rev-vdW-DF2 gives FeBN2 (P-6m2) an a-axis length of 2.822 Å, a unit-cell edge length c of 6.191 Å, a theoretical density of 3.681 g cm⁻³ and a nearest-neighbor distance averaged over all atoms of 1.630 Å. PBE gives ZnCdTe2 (P3m1) an a-axis length of 4.510 Å, a unit-cell edge length c of 29.85 Å, a theoretical density of 5.470 g cm⁻³, a nearest-neighbor distance averaged over all atoms of 2.749 Å, a shortest Zn–neighbor distance in the first coordination shell of 2.680 Å and a maximum first-shell Zn–neighbour separation r_max of 2.736 Å. PBE predicts that Sr2TiSnO6 (I4/m) (under 2 GPa) has an a-axis length of 5.629 Å, a unit-cell edge length c of 8.089 Å, a theoretical density of 5.673 g cm⁻³, a nearest-neighbor distance averaged over all atoms of 2.108 Å, a shortest Ti–neighbor distance in the first coordination shell of 1.969 Å and a maximum first-shell Ti–neighbour separation r_max of 1.972 Å. PBE gives w-BN (P63mc) (-2.25% biaxial strain in the (0001) plane) an a-axis length of 2.496 Å, a unit-cell edge length c of 4.233 Å, a theoretical density of 3.609 g cm⁻³, a nearest-neighbor distance averaged over all atoms of 1.537 Å, a shortest B–neighbor distance in the first coordination shell of 1.537 Å and a maximum first-shell B–neighbour separation r_max of 1.582 Å. Experiment gives unstrained BN (wurtzite, P63mc) a = 2.55 Å (300 K) and a density of 3.48 g/cm³ (300 K).